Relaxed structures from a DFT study of the Nb vacancy on Nb/Si-terminated C40 NbSi2(11-20)

They can include metastable forms and reference structures, such as a clean host or a free molecule. Learned potentials proposed many of the starting structures, and made any amorphous part.

A slab (Nb23Si48), relaxed in r2SCAN with the first 24 atoms held:
71
Lattice="6.5819 -8.3039 0 6.5819 8.3039 0 0 0 23" pbc="T T F"
Si 5.485 -5.468 6.5
Si 5.485 -2.836 6.5
Nb 5.485 0 6.5
Nb 12.067 0 6.5
Si 5.485 2.836 6.5
Si 5.485 5.468 6.5
Si 7.679 -3.494 7.64
Si 3.291 3.494 7.64
Si 9.873 3.494 7.64
Si 7.679 4.81 7.64
Nb 7.679 -6.228 7.699
Nb 3.291 -2.076 7.699
Nb 9.873 -2.076 7.699
Nb 7.679 2.076 7.699
Si 1.097 -0.658 7.757
Si 7.679 -0.658 7.757
Si 3.291 0.658 7.757
Si 9.873 0.658 7.757
Nb 5.485 -4.152 8.897
Si 5.485 -1.316 8.897
Si 12.067 -1.316 8.897
Si 5.485 1.316 8.897
Si 12.067 1.316 8.897
Nb 5.485 4.152 8.897
Si 3.291 -0.665 9.989
Si 9.885 -0.659 9.983
Si 1.094 0.662 9.979
Si 7.676 0.67 9.977
Si 7.689 -4.814 10.096
Si 3.275 -3.483 10.094
Si 9.856 -3.482 10.057
Nb 7.68 -2.063 10.105
Nb 3.284 2.082 10.081
Nb 9.877 2.078 10.089
Si 7.692 3.488 10.09
Nb 7.668 6.226 10.115
Si 5.463 -5.451 11.318
Si 5.512 -2.86 11.32
Nb 5.487 -0.005 11.268
Nb 12.083 0.004 11.327
Si 5.474 2.818 11.343
Si 5.461 5.398 11.334
Nb 7.678 -6.22 12.429
Si 7.718 -3.513 12.418
Nb 3.297 -2.077 12.434
Nb 9.844 -2.033 12.412
Si 9.854 3.51 12.436
Si 1.166 -0.626 12.512
Si 3.321 0.73 12.516
Si 9.871 0.726 12.516
Nb 7.685 2.071 12.454
Si 3.365 3.491 12.488
Si 7.597 4.808 12.54
Si 7.631 -0.656 12.57
Si 5.594 6.815 13.626
Nb 5.518 -4.179 13.67
Si 5.505 -1.475 13.711
Si 5.526 -6.961 13.761
Si 9.891 -3.57 14.619
Si 10.082 -0.614 14.575
Si 7.412 0.717 14.6
Si 3.413 -0.589 14.724
Si 1.175 0.651 14.735
Nb 3.257 2.113 14.725
Si 7.746 3.584 14.681
Si 7.742 -4.794 14.817
Si 3.334 -3.513 14.834
Nb 7.804 -2.031 14.825
Nb 9.844 2.042 14.824
Nb 7.853 6.262 14.771
Si 8.761 0.033 16.371

A slab (Nb23Si48), relaxed in r2SCAN with the first 24 atoms held:
71
Lattice="6.5819 -8.3039 0 6.5819 8.3039 0 0 0 23" pbc="T T F"
Si 5.485 -5.468 6.5
Si 5.485 -2.836 6.5
Nb 5.485 0 6.5
Nb 12.067 0 6.5
Si 5.485 2.836 6.5
Si 5.485 5.468 6.5
Si 7.679 -3.494 7.64
Si 3.291 3.494 7.64
Si 9.873 3.494 7.64
Si 7.679 4.81 7.64
Nb 7.679 -6.228 7.699
Nb 3.291 -2.076 7.699
Nb 9.873 -2.076 7.699
Nb 7.679 2.076 7.699
Si 1.097 -0.658 7.757
Si 7.679 -0.658 7.757
Si 3.291 0.658 7.757
Si 9.873 0.658 7.757
Nb 5.485 -4.152 8.897
Si 5.485 -1.316 8.897
Si 12.067 -1.316 8.897
Si 5.485 1.316 8.897
Si 12.067 1.316 8.897
Nb 5.485 4.152 8.897
Si 3.303 -0.658 9.998
Si 9.865 -0.662 9.977
Si 1.099 0.658 9.978
Si 7.676 0.661 10.004
Si 7.689 -4.8 10.113
Si 3.275 -3.491 10.095
Si 9.844 -3.473 10.056
Nb 7.661 -2.064 10.128
Nb 3.291 2.083 10.076
Nb 9.877 2.075 10.091
Si 7.688 3.473 10.107
Nb 7.676 6.225 10.089
Si 5.474 -5.445 11.298
Nb 12.058 0.006 11.268
Si 5.468 2.858 11.305
Si 5.503 5.446 11.288
Si 5.485 -2.846 11.356
Nb 5.514 -0.006 11.372
Nb 7.705 -6.235 12.433
Nb 9.883 -2.065 12.392
Si 3.27 3.527 12.401
Si 9.847 3.49 12.417
Si 7.677 4.784 12.43
Si 7.679 -3.517 12.457
Nb 3.237 -2.068 12.469
Si 1.05 -0.658 12.542
Si 3.277 0.656 12.527
Si 9.869 0.659 12.539
Nb 7.682 2.068 12.465
Si 7.716 -0.67 12.596
Si 5.507 -6.899 13.649
Si 5.376 1.483 13.627
Nb 5.428 -4.189 13.674
Si 12.024 -1.397 13.671
Nb 5.47 4.176 13.678
Si 5.485 -1.528 13.754
Si 9.619 -0.757 14.706
Si 3.336 -0.592 14.748
Nb 3.179 2.189 14.731
Si 7.652 -4.736 14.791
Si 9.773 -3.311 14.755
Si 1.117 0.654 14.762
Nb 9.871 1.979 14.783
Si 7.75 3.457 14.796
Nb 7.715 6.218 14.752
Si 3.241 -3.524 14.863
Si 12.024 0.024 15.643

A slab (Nb47Si96), relaxed in r2SCAN with the first 48 atoms held:
143
Lattice="13.1637 -8.3039 0 13.1637 8.3039 0 0 0 23" pbc="T T F"
Si 12.067 -5.468 6.5
Si 5.485 -2.836 6.5
Si 12.067 -2.836 6.5
Si 18.649 -2.836 6.5
Nb 5.485 0 6.5
Nb 12.067 0 6.5
Nb 18.649 0 6.5
Nb 25.23 0 6.5
Si 5.485 2.836 6.5
Si 12.067 2.836 6.5
Si 18.649 2.836 6.5
Si 12.067 5.468 6.5
Si 9.873 -4.81 7.64
Si 16.455 -4.81 7.64
Si 7.679 -3.494 7.64
Si 14.261 -3.494 7.64
Si 9.873 3.494 7.64
Si 16.455 3.494 7.64
Si 7.679 4.81 7.64
Si 14.261 4.81 7.64
Nb 14.261 -6.228 7.699
Nb 3.291 -2.076 7.699
Nb 9.873 -2.076 7.699
Nb 16.455 -2.076 7.699
Nb 7.679 2.076 7.699
Nb 14.261 2.076 7.699
Nb 20.843 2.076 7.699
Nb 9.873 6.228 7.699
Si 1.097 -0.658 7.757
Si 7.679 -0.658 7.757
Si 14.261 -0.658 7.757
Si 20.843 -0.658 7.757
Si 3.291 0.658 7.757
Si 9.873 0.658 7.757
Si 16.455 0.658 7.757
Si 23.036 0.658 7.757
Si 12.067 -6.988 8.897
Nb 12.067 -4.152 8.897
Nb 18.649 -4.152 8.897
Si 5.485 -1.316 8.897
Si 12.067 -1.316 8.897
Si 18.649 -1.316 8.897
Si 5.485 1.316 8.897
Si 12.067 1.316 8.897
Si 18.649 1.316 8.897
Nb 12.067 4.152 8.897
Nb 18.649 4.152 8.897
Si 12.067 6.988 8.897
Si 3.294 -0.656 9.986
Si 9.88 -0.662 9.993
Si 16.454 -0.66 9.974
Si 23.044 -0.658 9.983
Si 1.094 0.662 9.981
Si 7.674 0.66 9.985
Si 14.261 0.657 9.992
Si 20.839 0.66 9.98
Nb 9.875 -6.228 10.087
Nb 16.459 -6.223 10.082
Si 7.692 -4.818 10.089
Si 14.271 -4.804 10.108
Si 9.859 -3.484 10.088
Si 16.43 -3.479 10.064
Nb 7.673 -2.078 10.093
Nb 14.244 -2.071 10.103
Nb 20.844 -2.078 10.086
Nb 9.876 2.077 10.092
Nb 16.462 2.085 10.076
Si 7.692 3.483 10.089
Si 14.275 3.485 10.084
Si 9.86 4.818 10.086
Si 16.44 4.82 10.092
Nb 14.256 6.227 10.09
Si 12.05 -5.455 11.324
Si 5.492 -2.84 11.325
Si 12.074 -2.843 11.335
Si 18.672 -2.843 11.308
Nb 5.48 0.006 11.324
Nb 12.082 -0.02 11.339
Nb 18.65 0.002 11.306
Nb 25.232 0.005 11.321
Si 5.473 2.847 11.319
Si 12.05 2.844 11.319
Si 18.632 2.847 11.318
Si 12.078 5.458 11.322
Nb 14.286 -6.233 12.44
Si 9.847 -4.804 12.416
Si 16.43 -4.766 12.406
Si 7.68 -3.499 12.425
Nb 16.469 -2.053 12.374
Nb 14.27 2.056 12.437
Si 9.861 3.5 12.422
Si 16.445 3.476 12.439
Si 7.685 4.8 12.426
Si 14.268 4.795 12.419
Si 14.264 -3.493 12.461
Nb 9.839 -2.072 12.453
Nb 23.019 -2.07 12.46
Si 7.671 -0.653 12.534
Si 20.843 -0.657 12.528
Si 1.107 -0.646 12.527
Si 9.875 0.647 12.534
Si 3.291 0.671 12.54
Si 16.449 0.654 12.512
Si 23.03 0.662 12.528
Nb 7.698 2.071 12.463
Nb 20.848 2.071 12.463
Nb 16.433 6.227 12.482
Si 14.289 -0.662 12.618
Si 12.101 -6.916 13.733
Nb 12.02 -4.162 13.679
Nb 18.633 -4.128 13.678
Si 12.091 -1.459 13.734
Si 18.639 -1.386 13.682
Si 5.497 1.414 13.746
Si 18.671 1.359 13.747
Nb 12.062 4.148 13.683
Nb 18.645 4.144 13.686
Si 12.042 6.931 13.742
Si 5.447 -1.377 13.752
Si 12.087 1.372 13.755
Nb 16.364 -6.13 14.731
Nb 7.728 -2.074 14.747
Si 16.43 -0.783 14.732
Si 9.896 -0.621 14.743
Si 1.107 0.639 14.745
Si 14.189 0.638 14.709
Nb 22.977 2.081 14.745
Nb 14.343 6.23 14.741
Si 7.708 -4.822 14.848
Si 14.251 -4.734 14.796
Si 16.362 -3.282 14.761
Nb 20.894 -2.073 14.751
Si 3.293 -0.559 14.77
Si 23.027 -0.606 14.75
Si 7.679 0.606 14.756
Si 20.848 0.611 14.76
Nb 16.368 1.995 14.764
Nb 9.799 2.083 14.75
Si 7.698 3.483 14.844
Si 14.288 3.453 14.831
Si 9.832 4.834 14.839
Si 9.819 -3.477 14.866
Si 16.417 4.765 14.855

A slab (Nb47Si96), relaxed in r2SCAN with the first 48 atoms held:
143
Lattice="13.1637 -8.3039 0 13.1637 8.3039 0 0 0 23" pbc="T T F"
Si 12.067 -5.468 6.5
Si 5.485 -2.836 6.5
Si 12.067 -2.836 6.5
Si 18.649 -2.836 6.5
Nb 5.485 0 6.5
Nb 12.067 0 6.5
Nb 18.649 0 6.5
Nb 25.23 0 6.5
Si 5.485 2.836 6.5
Si 12.067 2.836 6.5
Si 18.649 2.836 6.5
Si 12.067 5.468 6.5
Si 9.873 -4.81 7.64
Si 16.455 -4.81 7.64
Si 7.679 -3.494 7.64
Si 14.261 -3.494 7.64
Si 9.873 3.494 7.64
Si 16.455 3.494 7.64
Si 7.679 4.81 7.64
Si 14.261 4.81 7.64
Nb 14.261 -6.228 7.699
Nb 3.291 -2.076 7.699
Nb 9.873 -2.076 7.699
Nb 16.455 -2.076 7.699
Nb 7.679 2.076 7.699
Nb 14.261 2.076 7.699
Nb 20.843 2.076 7.699
Nb 9.873 6.228 7.699
Si 1.097 -0.658 7.757
Si 7.679 -0.658 7.757
Si 14.261 -0.658 7.757
Si 20.843 -0.658 7.757
Si 3.291 0.658 7.757
Si 9.873 0.658 7.757
Si 16.455 0.658 7.757
Si 23.036 0.658 7.757
Si 12.067 -6.988 8.897
Nb 12.067 -4.152 8.897
Nb 18.649 -4.152 8.897
Si 5.485 -1.316 8.897
Si 12.067 -1.316 8.897
Si 18.649 -1.316 8.897
Si 5.485 1.316 8.897
Si 12.067 1.316 8.897
Si 18.649 1.316 8.897
Nb 12.067 4.152 8.897
Nb 18.649 4.152 8.897
Si 12.067 6.988 8.897
Si 14.281 -4.83 10.047
Si 3.296 -0.663 9.988
Si 9.879 -0.656 9.994
Si 16.467 -0.663 9.987
Si 23.044 -0.659 9.983
Si 1.097 0.647 9.975
Si 7.675 0.663 9.988
Si 14.266 0.664 9.968
Si 20.839 0.663 9.978
Nb 9.879 -6.227 10.096
Si 7.693 -4.819 10.088
Si 9.857 -3.488 10.087
Si 16.45 -3.478 10.097
Nb 7.676 -2.076 10.093
Nb 14.256 -2.076 10.084
Nb 20.846 -2.08 10.082
Nb 3.301 2.071 10.09
Nb 9.88 2.078 10.095
Nb 16.467 2.065 10.112
Si 7.697 3.483 10.086
Si 14.281 3.482 10.083
Si 9.863 4.817 10.091
Si 16.444 4.817 10.095
Nb 14.255 6.216 10.084
Si 12.048 -5.436 11.316
Si 5.495 -2.831 11.321
Si 12.064 -2.814 11.306
Si 18.667 -2.84 11.299
Nb 5.482 0.013 11.328
Nb 12.095 -0.006 11.338
Nb 18.643 0.019 11.306
Nb 25.23 0.019 11.321
Si 12.062 2.835 11.328
Si 5.478 2.854 11.324
Si 18.64 2.857 11.321
Si 12.076 5.453 11.323
Si 14.249 -3.593 12.29
Nb 14.265 -6.265 12.394
Si 9.866 -4.8 12.436
Si 16.429 -4.825 12.432
Si 7.683 -3.496 12.418
Nb 16.448 -2.122 12.429
Si 14.373 -0.611 12.406
Si 9.863 3.496 12.424
Si 16.452 3.486 12.436
Si 7.678 4.808 12.418
Si 14.27 4.799 12.419
Nb 9.841 -2.075 12.47
Nb 23.014 -2.071 12.459
Si 1.098 -0.673 12.505
Si 20.839 -0.659 12.502
Si 7.681 -0.645 12.534
Si 3.288 0.663 12.548
Si 9.883 0.658 12.542
Si 23.03 0.666 12.534
Nb 7.694 2.074 12.463
Nb 14.284 2.055 12.456
Nb 20.848 2.076 12.464
Nb 16.44 6.233 12.477
Si 16.498 0.621 12.675
Si 18.653 -1.376 13.617
Nb 12.081 -4.101 13.679
Nb 18.63 -4.093 13.687
Si 11.987 -1.305 13.702
Nb 12.065 4.142 13.679
Nb 18.657 4.163 13.681
Si 12.03 6.912 13.734
Si 12.093 -6.879 13.751
Si 5.451 -1.373 13.752
Si 5.495 1.44 13.758
Si 18.68 1.385 13.778
Si 12.179 1.316 13.872
Si 14.294 -2.107 14.404
Si 16.267 -3.531 14.746
Nb 7.728 -2.077 14.744
Nb 20.884 -2.07 14.735
Si 1.069 0.597 14.72
Si 20.872 0.602 14.734
Nb 14.314 6.235 14.734
Nb 16.342 -6.158 14.751
Si 7.714 -4.824 14.85
Si 3.288 -0.58 14.778
Si 9.842 -0.609 14.78
Si 23.041 -0.621 14.767
Si 7.661 0.627 14.762
Si 14.37 0.657 14.786
Nb 9.81 2.089 14.751
Nb 16.418 2.147 14.768
Nb 22.981 2.073 14.761
Si 7.709 3.49 14.836
Si 9.833 4.835 14.829
Si 16.401 4.802 14.834
Si 14.086 -5.108 14.866
Si 9.824 -3.501 14.871
Si 14.287 3.469 14.85

A slab (Nb47Si96), relaxed in r2SCAN with the first 48 atoms held:
143
Lattice="13.1637 -8.3039 0 13.1637 8.3039 0 0 0 23" pbc="T T F"
Si 12.067 -5.468 6.5
Si 5.485 -2.836 6.5
Si 12.067 -2.836 6.5
Si 18.649 -2.836 6.5
Nb 5.485 0 6.5
Nb 12.067 0 6.5
Nb 18.649 0 6.5
Nb 25.23 0 6.5
Si 5.485 2.836 6.5
Si 12.067 2.836 6.5
Si 18.649 2.836 6.5
Si 12.067 5.468 6.5
Si 9.873 -4.81 7.64
Si 16.455 -4.81 7.64
Si 7.679 -3.494 7.64
Si 14.261 -3.494 7.64
Si 9.873 3.494 7.64
Si 16.455 3.494 7.64
Si 7.679 4.81 7.64
Si 14.261 4.81 7.64
Nb 14.261 -6.228 7.699
Nb 3.291 -2.076 7.699
Nb 9.873 -2.076 7.699
Nb 16.455 -2.076 7.699
Nb 7.679 2.076 7.699
Nb 14.261 2.076 7.699
Nb 20.843 2.076 7.699
Nb 9.873 6.228 7.699
Si 1.097 -0.658 7.757
Si 7.679 -0.658 7.757
Si 14.261 -0.658 7.757
Si 20.843 -0.658 7.757
Si 3.291 0.658 7.757
Si 9.873 0.658 7.757
Si 16.455 0.658 7.757
Si 23.036 0.658 7.757
Si 12.067 -6.988 8.897
Nb 12.067 -4.152 8.897
Nb 18.649 -4.152 8.897
Si 5.485 -1.316 8.897
Si 12.067 -1.316 8.897
Si 18.649 -1.316 8.897
Si 5.485 1.316 8.897
Si 12.067 1.316 8.897
Si 18.649 1.316 8.897
Nb 12.067 4.152 8.897
Nb 18.649 4.152 8.897
Si 12.067 6.988 8.897
Si 3.294 -0.656 9.986
Si 9.88 -0.661 9.993
Si 16.454 -0.66 9.974
Si 23.044 -0.658 9.983
Si 1.094 0.662 9.981
Si 7.674 0.66 9.985
Si 14.261 0.657 9.992
Si 20.839 0.661 9.98
Nb 9.875 -6.227 10.087
Nb 16.459 -6.223 10.082
Si 7.693 -4.818 10.089
Si 14.271 -4.804 10.108
Si 9.859 -3.484 10.088
Si 16.43 -3.479 10.064
Nb 7.673 -2.077 10.093
Nb 14.244 -2.07 10.103
Nb 20.844 -2.077 10.086
Nb 9.876 2.077 10.092
Nb 16.462 2.085 10.076
Si 7.692 3.483 10.089
Si 14.275 3.485 10.084
Si 9.859 4.818 10.086
Si 16.44 4.82 10.092
Nb 14.256 6.227 10.09
Si 12.05 -5.455 11.324
Si 5.492 -2.84 11.325
Si 12.074 -2.843 11.335
Si 18.672 -2.843 11.308
Nb 5.48 0.007 11.324
Nb 12.082 -0.019 11.339
Nb 18.65 0.002 11.306
Nb 25.231 0.005 11.321
Si 5.473 2.848 11.32
Si 12.05 2.844 11.319
Si 18.632 2.847 11.318
Si 12.078 5.458 11.322
Nb 14.286 -6.233 12.439
Si 9.846 -4.803 12.416
Si 16.43 -4.766 12.406
Si 7.68 -3.498 12.425
Nb 16.469 -2.053 12.374
Nb 14.27 2.056 12.437
Si 9.86 3.5 12.422
Si 16.445 3.476 12.439
Si 7.684 4.801 12.427
Si 14.268 4.796 12.42
Si 14.264 -3.493 12.46
Nb 9.839 -2.072 12.453
Nb 23.019 -2.07 12.46
Si 7.671 -0.653 12.534
Si 20.843 -0.657 12.528
Si 1.107 -0.646 12.527
Si 9.875 0.648 12.535
Si 3.291 0.671 12.541
Si 16.449 0.655 12.512
Si 23.03 0.662 12.528
Nb 7.697 2.072 12.463
Nb 20.848 2.072 12.463
Nb 16.433 6.227 12.482
Si 14.289 -0.662 12.619
Si 12.101 -6.915 13.732
Nb 12.02 -4.161 13.679
Nb 18.632 -4.127 13.678
Si 12.091 -1.458 13.733
Si 18.639 -1.385 13.682
Si 5.497 1.414 13.746
Si 18.671 1.359 13.747
Nb 12.061 4.148 13.683
Nb 18.645 4.144 13.685
Si 12.042 6.931 13.742
Si 5.447 -1.377 13.752
Si 12.088 1.372 13.755
Nb 16.364 -6.131 14.731
Nb 7.728 -2.073 14.747
Si 16.429 -0.783 14.732
Si 9.896 -0.62 14.743
Si 1.106 0.639 14.745
Si 14.19 0.639 14.709
Nb 22.978 2.081 14.746
Nb 14.342 6.23 14.741
Si 7.708 -4.822 14.848
Si 14.25 -4.735 14.796
Si 16.36 -3.282 14.761
Nb 20.893 -2.072 14.751
Si 3.292 -0.559 14.771
Si 23.027 -0.605 14.75
Si 7.678 0.606 14.756
Si 20.849 0.612 14.76
Nb 16.368 1.996 14.764
Nb 9.799 2.083 14.751
Si 7.697 3.483 14.844
Si 14.288 3.453 14.83
Si 9.831 4.834 14.839
Si 9.819 -3.476 14.866
Si 16.417 4.766 14.856

A slab (Nb47Si96), relaxed in r2SCAN with the first 48 atoms held:
143
Lattice="13.1637 -8.3039 0 13.1637 8.3039 0 0 0 23" pbc="T T F"
Si 12.067 -5.468 6.5
Si 5.485 -2.836 6.5
Si 12.067 -2.836 6.5
Si 18.649 -2.836 6.5
Nb 5.485 0 6.5
Nb 12.067 0 6.5
Nb 18.649 0 6.5
Nb 25.23 0 6.5
Si 5.485 2.836 6.5
Si 12.067 2.836 6.5
Si 18.649 2.836 6.5
Si 12.067 5.468 6.5
Si 9.873 -4.81 7.64
Si 16.455 -4.81 7.64
Si 7.679 -3.494 7.64
Si 14.261 -3.494 7.64
Si 9.873 3.494 7.64
Si 16.455 3.494 7.64
Si 7.679 4.81 7.64
Si 14.261 4.81 7.64
Nb 14.261 -6.228 7.699
Nb 3.291 -2.076 7.699
Nb 9.873 -2.076 7.699
Nb 16.455 -2.076 7.699
Nb 7.679 2.076 7.699
Nb 14.261 2.076 7.699
Nb 20.843 2.076 7.699
Nb 9.873 6.228 7.699
Si 1.097 -0.658 7.757
Si 7.679 -0.658 7.757
Si 14.261 -0.658 7.757
Si 20.843 -0.658 7.757
Si 3.291 0.658 7.757
Si 9.873 0.658 7.757
Si 16.455 0.658 7.757
Si 23.036 0.658 7.757
Si 12.067 -6.988 8.897
Nb 12.067 -4.152 8.897
Nb 18.649 -4.152 8.897
Si 5.485 -1.316 8.897
Si 12.067 -1.316 8.897
Si 18.649 -1.316 8.897
Si 5.485 1.316 8.897
Si 12.067 1.316 8.897
Si 18.649 1.316 8.897
Nb 12.067 4.152 8.897
Nb 18.649 4.152 8.897
Si 12.067 6.988 8.897
Si 3.295 -0.657 9.992
Si 9.881 -0.659 9.995
Si 16.453 -0.658 9.991
Si 23.039 -0.661 9.975
Si 1.098 0.658 9.99
Si 7.671 0.659 9.995
Si 14.257 0.657 9.992
Si 20.839 0.66 9.976
Nb 9.876 -6.225 10.09
Si 7.688 -4.824 10.086
Si 14.275 -4.827 10.098
Si 9.843 -3.492 10.078
Si 16.44 -3.475 10.097
Nb 7.669 -2.076 10.094
Nb 14.246 -2.078 10.111
Nb 20.839 -2.079 10.09
Nb 3.305 2.077 10.11
Nb 9.883 2.075 10.094
Nb 16.46 2.09 10.064
Si 7.709 3.492 10.078
Si 14.277 3.485 10.075
Si 9.864 4.824 10.086
Si 16.439 4.82 10.075
Nb 14.256 6.215 10.064
Si 12.063 -5.45 11.311
Si 5.495 -2.852 11.313
Si 18.653 -2.853 11.312
Si 12.018 -2.826 11.301
Nb 18.657 0.002 11.312
Nb 25.221 -0.005 11.31
Si 5.535 2.823 11.3
Si 18.641 2.846 11.303
Si 12.057 2.852 11.313
Si 12.075 5.458 11.303
Nb 5.464 0.014 11.354
Nb 12.088 -0.014 11.354
Si 16.586 -4.854 12.314
Si 14.131 -3.438 12.329
Si 9.862 -4.795 12.417
Si 7.684 -3.503 12.416
Nb 9.831 -2.069 12.446
Nb 7.721 2.069 12.447
Nb 14.27 2.075 12.444
Si 9.868 3.503 12.416
Si 16.453 3.502 12.394
Si 7.689 4.795 12.418
Si 14.262 4.802 12.395
Nb 16.445 6.229 12.444
Nb 14.287 -6.225 12.458
Nb 16.429 -2.076 12.454
Nb 23.036 -2.069 12.459
Si 20.873 -0.66 12.518
Si 7.673 -0.645 12.538
Si 9.878 0.644 12.537
Si 16.472 0.724 12.457
Si 23.004 0.659 12.517
Nb 20.842 2.068 12.46
Si 14.243 7.58 12.458
Si 14.282 -0.596 12.695
Si 3.271 0.597 12.692
Si 12.016 -6.961 13.606
Si 18.696 -1.348 13.617
Nb 12.029 -4.198 13.683
Nb 18.684 -4.107 13.684
Si 12.066 -1.519 13.745
Si 5.486 1.518 13.748
Nb 18.657 4.128 13.678
Nb 12.059 4.174 13.677
Si 5.476 -1.421 13.753
Si 18.688 1.33 13.803
Si 12.076 1.42 13.754
Si 12.027 6.969 13.802
Nb 15.353 -4.181 14.326
Si 16.14 -0.505 14.604
Si 1.407 0.509 14.602
Nb 7.762 -2.083 14.748
Si 9.915 -0.616 14.742
Si 7.636 0.616 14.743
Nb 9.79 2.083 14.747
Nb 16.419 2.109 14.711
Nb 14.298 6.198 14.712
Si 7.727 -4.832 14.822
Nb 20.882 -2.072 14.767
Si 3.413 -0.837 14.85
Si 23.019 -0.612 14.774
Si 20.865 0.613 14.775
Nb 23.003 2.074 14.767
Si 14.288 3.495 14.805
Si 9.827 4.832 14.823
Si 16.428 4.811 14.805
Si 9.847 -3.477 14.857
Si 14.138 0.841 14.852
Si 7.705 3.479 14.857
Si 13.512 -5.835 15.199
Si 17.163 -2.486 15.178

A slab (Nb47Si96), relaxed in r2SCAN with the first 48 atoms held:
143
Lattice="13.1637 -8.3039 0 13.1637 8.3039 0 0 0 23" pbc="T T F"
Si 12.067 -5.468 6.5
Si 5.485 -2.836 6.5
Si 12.067 -2.836 6.5
Si 18.649 -2.836 6.5
Nb 5.485 0 6.5
Nb 12.067 0 6.5
Nb 18.649 0 6.5
Nb 25.23 0 6.5
Si 5.485 2.836 6.5
Si 12.067 2.836 6.5
Si 18.649 2.836 6.5
Si 12.067 5.468 6.5
Si 9.873 -4.81 7.64
Si 16.455 -4.81 7.64
Si 7.679 -3.494 7.64
Si 14.261 -3.494 7.64
Si 9.873 3.494 7.64
Si 16.455 3.494 7.64
Si 7.679 4.81 7.64
Si 14.261 4.81 7.64
Nb 14.261 -6.228 7.699
Nb 3.291 -2.076 7.699
Nb 9.873 -2.076 7.699
Nb 16.455 -2.076 7.699
Nb 7.679 2.076 7.699
Nb 14.261 2.076 7.699
Nb 20.843 2.076 7.699
Nb 9.873 6.228 7.699
Si 1.097 -0.658 7.757
Si 7.679 -0.658 7.757
Si 14.261 -0.658 7.757
Si 20.843 -0.658 7.757
Si 3.291 0.658 7.757
Si 9.873 0.658 7.757
Si 16.455 0.658 7.757
Si 23.036 0.658 7.757
Si 12.067 -6.988 8.897
Nb 12.067 -4.152 8.897
Nb 18.649 -4.152 8.897
Si 5.485 -1.316 8.897
Si 12.067 -1.316 8.897
Si 18.649 -1.316 8.897
Si 5.485 1.316 8.897
Si 12.067 1.316 8.897
Si 18.649 1.316 8.897
Nb 12.067 4.152 8.897
Nb 18.649 4.152 8.897
Si 12.067 6.988 8.897
Si 3.293 -0.666 9.981
Si 9.877 -0.661 9.983
Si 16.462 -0.663 9.985
Si 23.04 -0.664 9.984
Si 1.093 0.664 9.984
Si 7.671 0.663 9.985
Si 14.257 0.661 9.983
Si 20.841 0.666 9.981
Nb 9.876 -6.225 10.085
Si 7.695 -4.815 10.084
Si 14.277 -4.823 10.093
Si 9.861 -3.481 10.086
Si 16.437 -3.486 10.076
Nb 7.673 -2.077 10.084
Nb 14.257 -2.078 10.09
Nb 20.832 -2.075 10.111
Nb 3.301 2.075 10.111
Nb 9.877 2.078 10.09
Nb 16.46 2.077 10.084
Si 7.697 3.486 10.076
Si 14.273 3.481 10.086
Si 9.857 4.823 10.093
Si 16.439 4.815 10.084
Nb 14.258 6.225 10.085
Si 12.054 -5.457 11.316
Si 18.634 -2.873 11.335
Si 5.496 -2.849 11.315
Si 12.087 -2.846 11.324
Nb 5.477 0.001 11.315
Nb 12.067 0 11.317
Nb 18.657 -0.001 11.315
Nb 25.23 0 11.316
Si 12.046 2.846 11.323
Si 18.637 2.849 11.316
Si 5.499 2.873 11.335
Si 12.08 5.457 11.316
Nb 14.271 -6.241 12.438
Si 9.859 -4.801 12.412
Si 7.69 -3.49 12.42
Si 14.283 -3.524 12.421
Nb 16.426 -2.063 12.436
Nb 23.026 -2.063 12.438
Nb 7.708 2.063 12.436
Si 9.851 3.523 12.421
Si 16.443 3.49 12.42
Si 14.274 4.801 12.412
Si 16.541 -4.811 12.546
Si 20.756 -3.494 12.546
Nb 9.865 -2.071 12.456
Si 1.095 -0.668 12.532
Si 7.68 -0.659 12.524
Si 14.263 -0.669 12.531
Si 20.858 -0.662 12.521
Si 3.275 0.662 12.521
Si 9.87 0.669 12.53
Si 16.453 0.659 12.523
Si 23.038 0.667 12.532
Nb 14.268 2.071 12.455
Nb 20.857 2.084 12.451
Nb 16.44 6.22 12.451
Si 12.106 -6.923 13.733
Nb 12.045 -4.153 13.672
Si 5.449 -1.354 13.725
Si 12.043 -1.377 13.736
Si 18.67 -1.386 13.66
Si 5.463 1.386 13.66
Si 12.091 1.376 13.736
Si 18.685 1.353 13.725
Nb 12.089 4.153 13.672
Nb 18.648 4.152 13.678
Si 12.027 6.923 13.733
Si 16.407 -3.588 14.725
Nb 7.721 -2.061 14.744
Nb 14.315 -2.105 14.748
Si 3.263 -0.638 14.741
Si 16.439 -0.625 14.733
Si 7.694 0.625 14.733
Si 20.87 0.638 14.741
Nb 9.819 2.105 14.748
Nb 16.413 2.06 14.743
Nb 22.995 2.093 14.739
Si 7.726 3.588 14.726
Nb 14.302 6.211 14.739
Nb 16.383 -6.254 14.767
Si 7.716 -4.819 14.84
Si 14.272 -4.816 14.802
Si 9.826 -3.464 14.842
Nb 20.915 -2.051 14.767
Si 9.868 -0.609 14.752
Si 23.032 -0.607 14.761
Si 1.101 0.607 14.761
Si 14.265 0.608 14.752
Si 14.307 3.463 14.842
Si 9.861 4.815 14.803
Si 16.417 4.819 14.84
